Calculated properties

| formula | symmetry | case | theory | atomic volume [Å^3/atom] |
|---|---|---|---|---|
| ZrPd₈ | I4/mmm | - | DFT (PBEsol) | 15.0 |
| Nb₃Al₂Mo₄ | P3̄m1 | - | DFT (PBEsol) | 16.0 |
| PdAl2 | Fm-3m | at 16 GPa | PET-MAD-S 1.6 (machine-learned potential) | 15.5 |
| Cs₄Cu₂PBi | Amm2 | - | DFT (r2SCAN) | 37.6 |
| Ca₂Rh₃Pt | R3̄m | at p = 2.5 GPa | DFT (r2SCAN) | 17.6 |
| ZrTaNb | P3m1 | - | TPSS | 19.3 |
| NbW₈ | I4/mmm | - | OFR2 | 15.9 |
| YSO | Cm | - | DFT (r2SCAN) | 18.4 |